{"formula": "Li3Au3H4F2", "sg": "Cm", "xc": "HISS", "calculated energy band gap [eV]": 1.98}